Q: What does DFT-r2SCAN give for Y6AgGa5 (space group Cmmm)?
A: The per-atom electron population of the occupied Ga(4p) states is 2.3 and the Ga 4p-band center vs. EF (occupied states) is -1.98 eV.

Q: What does DFT-r2SCAN give for Bi14O20(SeO4) (space group P1)?
A: The atomic volume is 16.9 Å³/atom.